Calculated properties

DFT-PBEsol predicts that a (101) slab of Ti-Mo-Co compound Ti3MoCo2 (around 9 Å thick, {310} surface in the parent cubic setting) has a workfunction of 4.19 eV.
GAM predicts that Zr replacing In (ZrIn) (site 2 of 3) in Ag3CuIn4Te8 (silver copper indium telluride) (space group P-4, no. 81) (1 in every 8 substituted) has a M_tot per cell of 0.927 μ_B and a maximum local spin moment of 0.556 μ_B.
DFT-r2SCAN predicts that a neutral F monovacancy (VF) in AgCu2BiF8 (silver copper bismuth fluoride) (space group I422, no. 97) (supercell of 24 atoms) has a M_tot per cell of 3 μ_B and a maximum local spin moment of 0.735 μ_B.
DFT (LDA) gives Ba2CuGeSi2 (space group Fmmm, no. 69) an average DOS within approximately ±0.4 eV of the Fermi level of 0.391 states/eV per atom.
DFT-PBEsol predicts that Sn replacing Ga (SnGa) in Zr2GaSb3 (zirconium gallium antimonide) (space group P-4m2, no. 115) (1 in every 4 substituted) has a substitution energy of 0.35 eV.
DFT-HSE06 gives a neutral Zn-on-Te antisite defect (ZnTe) in Cd3ZnS3Te (space group P3m1, no. 156) (supercell of 32 atoms) a theoretical widest DOS gap near the Fermi level EF of 0.458 eV and a theoretical energy separation between the highest filled and lowest empty states of 0.458 eV.
DFT-r2SCAN predicts that SiGe3C4 (space group Amm2, no. 38) has a volume per atom of 12.1 Å³/atom.
PBEsol+D3 gives Ag3PTe4 (space group Pmn21, no. 31) a theoretical energy band gap of 0.00 eV.
DFT-HSE06 predicts that Sb replacing Te (SbTe) (site 1 of 2) in Zn4STe3 (space group Amm2, no. 38) (1 in every 12 substituted) (remark: doubtful: it includes the strain energy of another functional's geometry) has a substitution energy of 1.91 eV.
DFT (LDA) predicts that a neutral Mg monovacancy (VMg) in Mg-Ti-Pd-Zn compound MgTi2Pd4Zn (space group R-3m, no. 166) (supercell of 32 atoms) has an average DOS within approximately ±0.4 eV of the Fermi level of 0.887 states/eV per atom.
r2SCAN+D3(BJ)-ATM predicts that Te substituting for I (site 2 of 4) in RaI4 (space group P-1) (1 in 24) (remark: doubtful: it includes the strain energy of another functional's geometry) has a substitution energy of 1.82 eV.
HSE12 predicts that a (110)-oriented surface of Zr3Nb2N5 (zirconium niobium nitride) (space group C2/m, no. 12) (slab thickness = 12.0 Å) (remark: doubtful: it includes the strain energy of another functional's geometry) has a surface energy of 2.32 J/m^2.